Calculated properties

| crystal | symmetry | case | method | result |
|---|---|---|---|---|
| Sc₅Co₂Te | Fmmm, No. 69 | bismuth at the scandium position (Bi_{Sc}) (4-fold site), 1 in 20 | vdW-DF3-opt2 | density of states within about 0.4 eV of the Fermi energy 0.993 states/eV per atom |
| cubic HfV₂O₇ | Pa3̄, No. 205 | silver at the vanadium position (Ag_{V}), 1 in 8 | HSE06 | calculated width of the largest electronic gap close to EF 2.498 eV; calculated HOMO-LUMO gap 2.498 eV; total magnetic moment per cell 2 μB; largest on-site spin moment 0.857 μB |
| infinite-layer CaCuO₂ | - | tellurium at the copper position (Te_{Cu}), 1 in 8 | r2SCAN+SOC | density of states within about 0.4 eV of the Fermi energy 0.133 states/eV per atom |
| Y₄BSe₂S | Cmmm, No. 65 | - | HSE06 | density of states within about 0.4 eV of the Fermi energy 0.223 states/eV per atom; shear modulus (VRH average) 56.06 GPa; Young's modulus E in the Hill approximation 137.1 GPa; mixing energy relative to Y₄BSe₃ and Y₄BS₃ in the Cmmm structure 45.99 meV per atom; Poisson's ratio (Voigt–Reuss–Hill average) 0.223; longitudinal wave velocity of the polycrystalline aggregate 5.506 km/s |